formula & space group & case & functional & remark & ¹³C Fermi contact term a [MHz] & dipolar ¹³C hyperfine coupling constant T (A∥ = a$_{iso}$ + 2T) [MHz] \\
\hline
3C-silicon carbide & F$\bar{4}$3m & B substituting for Si neighboring B substituting for Si, 3C polytype, charge -1, spin 1/2, about Cs symmetry, nucleus: C with 1 B at 1.65 Å and 3 Si at 1.90 to 1.91 Å, 3.14 Å from the atom with the most spin, mean of 2 alike & r2SCAN on HSE06 geometries & in a test radical the isotropic part was over 25% off the all-electron value & 12.0 & 3.33 \\